Zr₂NbN₃ (space group C2/m, No. 12)
functional: MACE-MPA-0 (machine-learned potential)
ΔEf: -1.48 eV atom⁻¹

Hf₂Zr₄C₃N₃ (space group C2/m, No. 12), +2.4% biaxial strain parallel to (100)
functional: DFT-PBE
V/N: 12.9 Å^3/atom

Zn3S2Se (space group P3m1), -1.2% biaxial strain in the (11-20) plane
functional: HSE06@PBE
computed lowest direct band-gap energy E_dir: 2.480 eV

TiZrN₂ (space group P4/mmm, No. 123), at 2 GPa
functional: DFT-PBEsol
electronic density of states near the Fermi level (within about 0.2 eV): 0.397 states/eV per atom
average Fermi velocity: 7.619 10⁵ m/s